Task: estimate the Stillinger-Weber (force field) result for Cd₅HgSe₂Te₄ (P3m1).
Answer: bulk elastic modulus 46 GPa

Q: What does PET-OMat-S (machine-learned potential) give for Al₃BP₃Sb (P3m1)?
A: The bulk elastic modulus is 76 GPa.

Task: estimate the PET-MAD-S 1.6 (machine-learned potential) result for ordered Ga₀.₅Al₀.₅Sb (R3m).
Answer: bulk elastic modulus 50 GPa

Task: estimate the GGA-PBE result for ordered Nb₀.₅Ta₀.₅B (P4/mmm).
Answer: bulk elastic modulus 245 GPa

Task: estimate the r²SCAN result for ZrCrN₂ (P4/mmm).
Answer: bulk elastic modulus 236 GPa

Task: estimate the CHGNet 0.3.0 (machine-learned potential) result for beta-Pd₃Mg.
Answer: bulk elastic modulus 125 GPa

Task: estimate the rigid-ion Morse (force field) result for ordered Sn₀.₅Si₀.₅O₂ (P2₁) (remark: doubtful: it relaxed to a cell whose proportions differ from the given one's by over 8%).
Answer: bulk elastic modulus 23 GPa

Task: estimate the MACE-MPA-0 (machine-learned potential) result for ScInZn₃O₆ (R3m).
Answer: bulk elastic modulus 129 GPa

Q: What does GGA-PBE give for W (Im3̄m)?
A: The bulk elastic modulus is 304 GPa.
Measurements on W (Im-3m) find a bulk modulus of 314 GPa (bcc).

Q: What does SevenNet-l3i5 (machine-learned potential) give for ZnAgAs (F4̄3m)?
A: The bulk elastic modulus is 67 GPa.

Task: estimate the PET-OMat-S (machine-learned potential) result for PbAs₂O₆ (P3̄1m).
Answer: bulk elastic modulus 114 GPa

Task: estimate the MACE-MPA-0 (machine-learned potential) result for TiPd2Mg (P4/mmm).
Answer: bulk elastic modulus 84 GPa

Q: What does SevenNet-l3i5 (machine-learned potential) give for Ti₂ZrHfN₄ (Pmmm)?
A: The bulk elastic modulus is 258 GPa.

Q: What does PET-OMAD-S (machine-learned potential) give for Hf₂Si₂PI (P4mm)?
A: The bulk elastic modulus is 59 GPa.

Task: estimate the PET-OMat-S (machine-learned potential) result for MoZrHf₂N₄ (P4mm).
Answer: bulk elastic modulus 254 GPa

Q: What does SevenNet-0 (machine-learned potential) give for Co₂OTe (P2₁/m) (remark: doubtful)?
A: The bulk elastic modulus is 148 GPa.

Q: What does PBE+D3(BJ) give for LiAsI₄ (C2/m)?
A: The bulk elastic modulus is 17 GPa.

Q: What does PET-OMat-S (machine-learned potential) give for Cd₂Mg₂Se₃Te (Cm)?
A: The bulk elastic modulus is 42 GPa.

Q: What does Stillinger-Weber (force field) give for HgZn₅S₆ (P3m1)?
A: The bulk elastic modulus is 78 GPa.

Task: estimate the r²SCAN result for SnSiC2 (P3m1).
Answer: bulk elastic modulus 173 GPa

Task: estimate the Stillinger-Weber (force field) result for ZnCd₅S₅Se (P3m1).
Answer: bulk elastic modulus 64 GPa

Q: What does SevenNet-0 (machine-learned potential) give for In₂Cd (Fm3̄m)?
A: The bulk elastic modulus is 39 GPa.

Q: What does SevenNet-0 (machine-learned potential) give for fcc Au?
A: The bulk elastic modulus is 135 GPa.
As measured, it has a bulk modulus of 167 GPa.

Q: What does SevenNet-0 (machine-learned potential) give for Al₂CuRu (P4/mmm)?
A: The bulk elastic modulus is 163 GPa.

Q: What does GGA-PBE give for marshite (CuI)?
A: The bulk elastic modulus is 38 GPa.
In experiments on CuI (F-43m), the bulk modulus is 35.5 GPa.

Task: estimate the GGA-PBE result for Al₂CuCo (Fm3̄m).
Answer: bulk elastic modulus 148 GPa

Q: What does GFN1-xTB (tight binding) give for ZnIn6GeN8 (P3m1)?
A: The bulk elastic modulus is 74 GPa.

Task: estimate the MACE-MPA-0 (machine-learned potential) result for YScLa2O6 (P-3m1).
Answer: bulk elastic modulus 108 GPa

Task: estimate the PET-MAD-S 1.6 (machine-learned potential) result for AlBNAs (R3m).
Answer: bulk elastic modulus 144 GPa

Task: estimate the PET-OMat-S (machine-learned potential) result for TiRu (Pm3̄m) (at the lattice parameters of RuAl).
Answer: bulk elastic modulus 284 GPa

Q: What does PET-OMat-S (machine-learned potential) give for NbTi₄N₅ (I4/m)?
A: The bulk elastic modulus is 277 GPa.

Q: What does EAM (force field) give for hcp Ag?
A: The bulk elastic modulus is 103 GPa.
Experimentally, Ag (phase not stated) has a bulk modulus of 104.6 GPa (160 K, isothermal).